| Compound | System | Theory | Remark | ¹⁷O C_Q [MHz] | η (EFG) |
|---|---|---|---|---|---|
| InGaZnO4 in a low-density amorphous state at 4.75 g/cm³ | O atom (bonded to 1 In and 2 Ga at 1.89 to 2.15 Å), defect-free, quenched sample 2 | r2SCAN | such values missed their lab check; a learned potential made the glass | 4.02 | 0.69 |